{"formula": "methylated silica glass (SiCOH) with three Si atoms per methyl group (simulation cell Si30C10O55H30)", "case": "reaction Si-O + H2S → Si-SH + H-O of one molecule with one Si-O bond, single 1.62 Å bond picked for low TS energy, attacked Si 4-fold coordinated by O, leaving O 2-fold coordinated by Si, bond angle at that O 122°", "xc": "r2SCAN+rVV10", "remark": "not checked against measurements; the glass is a bond-switching model", "encounter complex energy relative to the infinitely separated molecule and glass [eV]": -0.44}